According to LAK on r2SCAN geometries, an O atom (bonded to 2 Ga and 1 Zn; 3.63 Å from the defect) at an O vacancy holding two H (charge +2; as one H on metal and a hydroxyl; the missing O was bonded to 2 In and 1 Ga; nearest metals Ga at 1.9 Å, In at 2.1 Å, In at 2.2 Å, Ga at 3.2 Å and Ga at 3.2 Å) in amorphous In-Ga-Zn oxide (In:Ga:Zn = 1:3:2) (remark: such values missed their lab check; a learned potential made the glass) has a nuclear quadrupole coupling constant C_Q of ¹⁷O of 3.92 MHz.